Computed values

We ran GGA-PBEsol on Sc2InN3 (Immm) and found that its bulk modulus is 200 GPa.
We ran PET-MAD-S 1.6 (machine-learned potential) on cubic Al1 Ru1 (P213, no. 198) and found that its bulk modulus is 186 GPa. As measured, Al1 Ru1 (Pm-3m) has a bulk modulus of 208 GPa.
When tetragonal ordered Ge0.2Si0.8C (I-4m2, no. 119) is calculated with PET-MAD-S 1.6 (machine-learned potential), the bulk modulus is 201 GPa.
When orthorhombic Co1 Cu1 Nb1 (Imma, no. 74) is calculated with PET-OMat-S (machine-learned potential), the bulk modulus is 179 GPa.
We ran GGA-PBEsol on marcasite-type FeSe2 (Pnnm) and found that its bulk modulus is 139 GPa. In the lab, it shows a bulk modulus of 121.6 GPa (marcasite type (ferroselite), single crystal, 298 K, second-order Birch-Murnaghan fit to 46 GPa, X-ray diffraction under pressure).
We ran GGA-PBEsol on Ga4PAs2Sb (P3m1) and found that its bulk modulus is 66 GPa.
When rhombohedral ordered InTe0.5Se0.5 (R3m, no. 160) is calculated with LDA, the bulk modulus is 31 GPa.
When orthorhombic Mn2 Pt1 Ru1 Sb2 (Pmn21, no. 31) is calculated with MACE-MPA-0 (machine-learned potential), the bulk modulus is 70 GPa.
We ran MACE-MPA-0 (machine-learned potential) on tetragonal ordered Sn0.25Si0.75 (P-4m2, no. 115) and found that its bulk modulus is 74 GPa.
We ran PET-OMat-S (machine-learned potential) on ZrPdSi2 (Pmn21) and found that its bulk modulus is 144 GPa.
When tetragonal Cl1 Mg1 P3 Zr2 (P4/mmm, no. 123) is calculated with MACE-MPA-0 (machine-learned potential), the bulk modulus is 92 GPa.
When marcasite-type RuAs2 is calculated with r²SCAN+rVV10, the bulk modulus is 168 GPa.
We ran PET-MAD-S 1.6 (machine-learned potential) on tetragonal Ge1 Pb1 Si14 (P-42m, no. 111) and found that its bulk modulus is 80 GPa.
When trigonal C1 In2 S1 (P3m1, no. 156) is calculated with LDA, the bulk modulus is 81 GPa.
When monoclinic Rh2 Ru3 (C2/m, no. 12) is calculated with SevenNet-l3i5 (machine-learned potential), the bulk modulus is 277 GPa.
We ran GGA-PBE on rock-salt TiN (Fm-3m, no. 225) and found that its bulk modulus is 277 GPa. In experiments on it, the bulk modulus is 292 GPa.